| formula | space group | case | functional | result |
|---|---|---|---|---|
| Mg₂Sc₂Ir₄B | I4/mmm | (101) facet, t_film = 9.4 Å | PBEsol | surface energy 1.65 J/m² |
| Zn3Al2Sn3N8 | Pm | Pb substituting for Sn (site 1 of 3), 1 in 6 | HSE06 | substitution energy 2.08 eV |
| Fe₅PtPdNi₃ | Amm2 | - | BLYP | density of states within about 0.2 eV of the Fermi level 0.589 states/eV per atom; spin polarisation near the Fermi level -48.00 %; largest spin moment on one atom 2.741 μB |
| Mg₂Tl | P6̄2m | - | HSEsol | computed band gap 0.00 eV |
| La₃Cu | Pnma | (100) facet, t_film = 10.5 Å | HSE06 | work function 2.91 eV |
| NiCu | P63/mmc | (10-10) surface, 8.6 Å film | PBEsol | net magnetic moment 0.16 μB per atom |
| CuC₂NH₂Br | P1̄ | two-dimensional crystal, 2 layers thick | PBEsol | ionization potential 4.46 eV |
| In5AlP2As4 | Cm | neutral P vacancy (next to 4 In), 36-atom cell | HSE06 | computed widest gap near the Fermi level 0.440 eV; computed gap between filled and empty levels 0.000 eV |